First-principles data

AM05 gives an antimony dopant on a magnesium site (site 2 of 2) in ordered Mg0.4Zn0.6S (R3m) (1-in-8 replacement) a net spin moment of the cell of 1 μB and a largest spin moment on one atom of 0.516 μB.